BiPbIn₃ (P2₁/m, #11) / LDA (remark: doubtful) / density of electronic states g(E) within roughly 0.2 eV on either side of the Fermi level: 0.426 states/eV per atom
TiHfSr₂Se₆ (P4mm, #99), at 1 gigapascals / LDA / density of electronic states g(E) within roughly 0.2 eV on either side of the Fermi level: 0.191 states/eV per atom
CuAg₇ (P4/mmm, #123) / HSE / calculated VBM–CBM gap: 0.0 eV
NiFe (Pmma, #51), constrained to the FePd lattice / GGA-PBEsol / net magnetic moment μ: 1.7 μB/atom [measured: unstrained Fe0.5Ni0.5 (alloy, Fm-3m): saturation moment per atom 1.56 μB (single crystal, 300 K, disordered, volume magnetization)]
Zn₅CdMgO₇ (R3m, #160), at 2.5 gigapascals / GGA-PBEsol / calculated minimum vertical band gap: 0.420 eV
Y₄Ge₃ (I4̄3d, #220), at 1.5 gigapascals / TASK / calculated VBM–CBM gap: 0.0 eV
C₆H₁₈Si₂Te (C2/c, #15) / r²SCAN+rVV10 / V/N: 11 Å3/atom
Os₂TaMg (P4/mmm, #123) / GGA-PBEsol / ΔE_f: -0.1 eV/atom
CuNi₂Pt₄Co (P4mm, #99) / GGA-PBEsol (remark: without LO-TO splitting) / highest phonon wavenumber at q = 0 (without LO–TO splitting): 257 1/cm
C₈H₅ClN₄ (P1̄, #2), at 3 gigapascals / r²SCAN+D3(BJ) / calculated VBM–CBM gap: 2.6 eV
Mn₅Au₆ (Immm, #71) / MACE-MPA-0 (machine-learned potential) (remark: not the ground state) / bulk modulus B: 101 GPa
AlGaCu₂S₄ (I4̄, #82), [110] axis strained uniaxially by +3% / vdW-DF3-opt2 / electron band mass: 0.18 m₀
In2Al3PAs4 (Imm2) / WC / hole effective mass m_h* harmonically averaged over directions: 0.168 m₀
Tl2VSCl5 (I4mm), +1% biaxial strain in the (001) plane / HSE / lattice parameter along the a axis: 6.956 Å / cell length c: 10.01 Å / density: 4.588 g/cm^3 / mean nearest-neighbour (NN) spacing: 2.530 Å / min. Cl–1NN distance: 2.301 Å / distance from chlorine to the furthest atom in its first coordination sphere: 2.536 Å
C₂₀H₁₂N₄S₄ (C2/c, #15), at 3 gigapascals / r²SCAN+D3(BJ) (remark: without LO-TO splitting) / highest phonon wavenumber at q = 0 (without LO–TO splitting): 3281 1/cm
V6N (P-31m) / SevenNet-l3i5 (machine-learned potential) / V/N: 13 Å3/atom
PbTi₄SiN₂ (P6̄m2, #187), constrained to the Ti₄SnSiN₂ lattice / PET-OMat-S (machine-learned potential) / elastic tensor component C44: 96.73 GPa / ν_H: 0.289 / longitudinal wave velocity of the polycrystalline aggregate: 6.308 km/s / isotropic aggregate V_S: 3.435 km/s / θ_D^el: 479.7 K
CdScAu (P-62m) / r²SCAN-L (remark: doubtful: it includes the strain energy of another functional's geometry) / ΔE_f: -0.5 eV/atom
Hg₆S₂Se₃Te (Pm, #6) / PET-MAD-S 1.6 (machine-learned potential) / lowest zone-centre optic mode frequency (negative when imaginary): 15.70 1/cm
KClF6 (R-3m), +0.8% biaxial strain in the (11-20) plane / r²SCAN (remark: doubtful: two programs disagree under PBEsol) / electron band mass: 1.79 m₀
In₄LuLa₃ (P4/mmm, #123) / GGA-PBEsol / ΔE_f: -0.5 eV/atom
Si₂S₃Se (P1, #1), Cm atomic arrangement / HSE06+D3 / calculated VBM–CBM gap: 3.7 eV
Mn2RuGa (P4/mmm) / SCAN / density of electronic states g(E) within roughly 0.4 eV on either side of the Fermi level: 0.505 states/eV per atom / highest spin moment of any atom: 3.618 μB
Sn3Zr2SSe9 (P3m1), +3% uniaxial strain along [11-20] / HSE06+D3 / calculated VBM–CBM gap: 0.9 eV
Ta₂Si₃ (C2/m, #12) / r²SCAN / V/N: 15 Å3/atom
AlPSiS (P3m1) / r²SCAN+D3(BJ) / elastic tensor component C13: 11.02 GPa / elastic tensor component C33: 31.06 GPa / elastic tensor component C44: 7.70 GPa / ν_H: 0.243
FeMoTi₆ (I4/mmm, #139), [001] axis strained uniaxially by +1.5% / r²SCAN / average strain perpendicular to the loading direction: -0.391 %
BaCs₂F₄ (I4/mmm, #139) / r²SCAN / V/N: 27 Å3/atom
CdPd₆ (R3̄, #148) / r²SCAN / density: 11.43 g/cm^3 / mean nearest-neighbour (NN) spacing: 2.689 Å / lattice parameter along the a axis: 11.74 Å / cell length c: 2.740 Å / Cd-site bond length averaged over the 8 nearest neighbours: 2.765 Å
Ga₄In₃BSb₈ (P3m1, #156), [112̄0] axis strained uniaxially by -2.4% / r²SCAN / V/N: 29 Å3/atom
V6Ru7 (R-3m), +1.5% uniaxial strain along [0001] / r²SCAN / density of electronic states g(E) within roughly 0.4 eV on either side of the Fermi level: 1.021 states/eV per atom / strain energy: 2.457 meV/atom / axial stress under uniaxial loading (tensile positive): 4.470 GPa
PbAlPd₂ (P2₁/c, #14) / r²SCAN / V/N: 18 Å3/atom